crystal; case; theory; remark; vertical position of Cl above the clean surface's outermost atoms [Å]; nearest-neighbor Cl–Rh distance [Å]; partial charge on Cl from Bader analysis [e]
interstitial chlorine impurity just beneath the (110) face of rhodium; Cl coverage of 1.6 atoms/nm², most favorable site 2.15 to 4.3 Å beneath the surface; rev-vdW-DF2; metastable, as a structure with a displaced host atom lies over 1 eV lower; -3.77; 2.15; -0.34